Simulation summary

Within LC-ωPBE, an intact Si-O bond near the interface of m-HfO2(001) on amorphous SiO2 (0.6 Å into the amorphous SiO2 from interface 1, total charge 0, reaction: Si-O + a free H atom → Si• + H-O) (remark: one path at one site in one model; the bonds that change differ from those named; the path may cross electronic states; not checked against measurements) is found to have an energy of the transition state relative to the neutral site alone and a free H atom of 0.67 eV.
Within HISS, a regular Si-O bond near the interface of amorphous SiO2 on β-Ga2O3(-201) (1.7 Å into the amorphous SiO2 from interface 1, total charge 0, reaction: Si-O + a free H atom → Si• + H-O) (remark: one path at one site in one model; the bonds that change differ from those named; an end point may not be fully relaxed; a higher saddle may be missing; more than one step, with one saddle converged; not checked against measurements) is found to have an energy of the transition state relative to the neutral site alone and a free H atom of 1.38 eV.